Crystal & System & Theory & Remark & Molecular E$_{ads}$, negative for exothermic adsorption [eV] \\
\hline
clean (0001) facet of Ru & tricarbonyl(trimethylenemethane)ruthenium adsorbed on a full inhibitor layer of N,N-dimethylaniline (bound by PhNMe2 → C8H10N* + ½ H2; 1.9 per nm²), less one molecule per cell,, 1.57 nm² of surface per supercell & r²SCAN+rVV10 & not checked against measurements & -1.03 \\
clean (110) facet of W & (3-aminopropyl)triethoxysilane adsorbed, 1.13 nm² of surface per supercell & optB88-vdW//r²SCAN+rVV10 & not checked against measurements & -2.54 \\
amorphous SiO$_{2}$ with 4.1 OH per 100 Å² of surface & tricarbonyl(2,3-dimethylbutadiene)ruthenium adsorbed on a full inhibitor layer of (dimethylamino)trimethylsilane (bound by SiMe3(NMe2) + H* → SiC3H9* + C2H7N; 2.8 per nm²), 1.45 nm² of surface per supercell & ωB97M-V//r²SCAN+rVV10 & not checked against measurements; one patch of a glass that a learned potential made; the slab has a lower form & -0.64 \\
amorphous HfO$_{2}$ with 6.7 OH per 100 Å² of surface & MoCl5 adsorbed on a full inhibitor layer of (dimethylamino)trimethylsilane (bound by SiMe3(NMe2) + H* → SiC3H9* + C2H7N; 2.5 per nm²), less one molecule per cell,, 1.19 nm² of surface per supercell & rev-vdW-DF2//r²SCAN+rVV10 & not checked against measurements; includes a rearrangement of the surface; one patch of a glass that a learned potential made & -1.82 \\
a-Si$_{3}$N$_{4}$ with 4.3 NH$_{2}$/nm² and 4.3 NH/nm² & HfCl4 adsorbed on a full inhibitor layer of trichloro(propyl)silane (bound by Si(nPr)Cl3 + H* → SiC3H7Cl2* + HCl; 2.6 per nm²), 1.16 nm² of surface per supercell & r²SCAN+rVV10 & not checked against measurements; one patch of a glass that a learned potential made; the slab has a lower form & -0.66 \\
clean (111) facet of Cu & tricarbonyl(trimethylenemethane)ruthenium adsorbed on a full inhibitor layer of aniline (bound by aniline → C6H6N* + ½ H2; 5.4 per nm²), less one molecule per cell,, 1.48 nm² of surface per supercell & optB88-vdW//r²SCAN+rVV10 & not checked against measurements & -0.64 \\
amorphous Al$_{2}$O$_{3}$ with 7.2 OH per 100 Å² of surface & isopropoxodimethylaluminium adsorbed on a full inhibitor layer of acetic acid (bound by AcOH + OH* → C2H3O2* + H2O; 5.4 per nm²), less one molecule per cell,, 1.11 nm² of surface per supercell & ωB97M-V//r²SCAN+rVV10 & not checked against measurements; one patch of a glass that a learned potential made; the reference layer relaxed to a lower form; the slab has a lower form & -1.73 \\
clean TiN(100) & Mo(C6H6)2 adsorbed on a full inhibitor layer of acetic acid (bound by AcOH → C2H3O2* + ½ H2; 5.6 per nm²), 1.78 nm² of surface per supercell & rev-vdW-DF2//r²SCAN+rVV10 & not checked against measurements; a structure isn't fully relaxed & -0.44 \\